Simulation summary

Ca3Cu2O4Br2 in I4/mmm, sheet, 1 layer by LDA (remark: doubtful: it includes the strain energy of another functional's geometry) => formation energy -2.23 eV atom⁻¹
ZnBaSe₂ in #62 by PET-MAD-S 1.6 (machine-learned potential) => formation energy -1.59 eV atom⁻¹
Cr₂Nb₂V₂Ti in #12 by LDA (remark: doubtful: it includes the strain energy of another functional's geometry) => formation energy 0.07 eV atom⁻¹
Pb₂Mg₂K₃Cs in #6 by r2SCAN+rVV10 => formation energy -0.22 eV atom⁻¹
ZnMgSr₂ in #225 by r2SCAN+D3(BJ)-ATM => formation energy -0.06 eV atom⁻¹
AgSbO2 in P21/m by PBEsol+D3(BJ) (remark: doubtful: it includes the strain energy of another functional's geometry) => formation energy -0.80 eV atom⁻¹
AgAuLaGe₂ in #119 by r2SCAN+rVV10 => formation energy -0.60 eV atom⁻¹
Y3Ag3Si2Ge in P-62m by r2SCAN => formation energy -0.68 eV atom⁻¹
MoCuO₄ in #63 by r2SCAN+rVV10 => formation energy -1.63 eV atom⁻¹; vs measured: MoCuO4 (P-1): formation enthalpy -225 kcal/mol (298 K)
BaAg2Te2 in Pnma by HSE06 (remark: doubtful: it includes the strain energy of another functional's geometry) => formation energy -0.94 eV atom⁻¹
Zn₂BeTe₃ in #44 by r2SCAN => formation energy -0.52 eV atom⁻¹
PtNi₃La₂Si₂Ge₂ in #24 by r2SCAN+rVV10 => formation energy -0.84 eV atom⁻¹